DFT results

Within HSE06 on r²SCAN geometries, hexagonal ZnO (P63mc) with S substituting for 6.25% of the O atoms (2.6×10²¹ cm⁻³) (periodic array of neutral dopants, at the undoped r2SCAN lattice, no spin-orbit coupling) (remark: not checked against measurements) is found to have a number of free carriers per dopant atom in the host bands of 0.00, a calculated EC − EV of the undoped host of 2.514 eV and a calculated HOMO–LUMO gap of the doped supercell over the sampled k-points of 2.180 eV.